Q: What does HSE06 give for an intermetallic ScPtSn(10-10) slab [P63mc] (film thickness 7.8 Å)?
A: The N(E) within ~0.2 eV of EF is 0.511 states/eV per atom.

Q: What does EAM (force field) give for intermetallic TiMo2 [I4/mmm]?
A: The elastic constant C44 is 103.5 GPa, the ν_VRH is 0.294, the polycrystalline longitudinal elastic wave velocity vl is 6.320 km/s, the S-wave velocity of the polycrystalline material is 3.413 km/s and the θD^el is 449.3 K.

Task: estimate the r2SCAN+rVV10 result for a neutral O vacancy (site 1 of 3) in BaMnAs2O8 [C2/m] (36-atom cell) (remark: not the ground state).
Answer: M_tot per cell 9 μ_B and max. atomic spin moment ms 3.217 μ_B

Q: What does HSE06 give for the (11-20) surface of K4CdBi2 [R-3m] (15.2 Å film)?
A: The ionization potential (IP) is 3.31 eV.

Task: estimate the r²SCAN result for Zr substituting for Ta in Ca2Ta2O7 [C2/m] (1 in 6).
Answer: substitution energy 2.16 eV

Task: estimate the GGA-PBEsol result for a (1 0 0)-oriented surface of erbium iron boride ErFe2B2 [I4/mmm] (film thickness 7.1 Å).
Answer: workfunction 4.41 eV

Task: estimate the BEEF-vdW result for a freestanding sheet of Pt2SSe3 [Cm] (thickness 1 layer).
Answer: calculated electronic band gap 1.33 eV

Task: estimate the EAM (force field) result for intermetallic CoAgCu2 [R3m].
Answer: V/N 13.3 A^3/atom

Task: estimate the optB86b-vdW result for intermetallic WRu4Al3 [I4/mmm].
Answer: N(E) within ~0.4 eV of EF 0.387 states/eV per atom

Q: What does HSE06 give for a Br-on-S substitution (BrS) (site 2 of 2) in Zn3SSe2 [P3m1] (substituted fraction x = 1/8)?
A: The calculated largest energy gap near the Fermi level is 2.274 eV and the calculated E_gap (HOMO-LUMO) is 0.000 eV.

Q: What does r²SCAN give for a S-on-O substitution (SO) in antiperovskite Ba3SnO (substituted fraction x = 1/8)?
A: The unit-cell parameter a is 5.534 Å, the mean dopant-site bond length (CN = 6) is 2.961 Å and the per-atom volume change ΔV/V0 is 3.737 %.

Task: estimate the GGA-PBEsol result for neutral antisite Si on the In sublattice (SiIn) in calcium copper indium silicide Ca3CuIn3Si2 [P31m] (27-site supercell).
Answer: N(E) within ~0.4 eV of EF 0.303 states/eV per atom

Task: estimate the r²SCAN result for a N-on-Se substitution (NSe) in stannite-type copper cadmium tin selenide (substituted fraction x = 1/16).
Answer: unit-cell parameter a 5.767 Å, lattice parameter c 11.38 Å, mean dopant-site bond length (CN = 4) 2.030 Å and per-atom volume change ΔV/V0 -3.673 %

Task: estimate the GGA-PBEsol result for a W-on-Cr substitution (WCr) in Cr3C2 (chrome carbide) [R-3c] (substituted fraction x = 1/24).
Answer: N(E) within ~0.4 eV of EF 1.010 states/eV per atom

Q: What does GGA-PBEsol give for a P-on-As substitution (PAs) (site 2 of 3) in InAl5N3As3 [Cm] (substituted fraction x = 1/9)?
A: The N(E) within ~0.4 eV of EF is 0.071 states/eV per atom.

Q: What does GGA-PBEsol give for the palladium platinum selenide PdPtSe4 [P21/c]?
A: The ρ_calc is 8.876 g/cc, the mean nearest-neighbour (NN) spacing is 2.535 Å, the unit-cell parameter a is 6.142 Å, the b is 6.133 Å, the lattice parameter c is 6.132 Å and the β (conventional cell) is 90.61 °.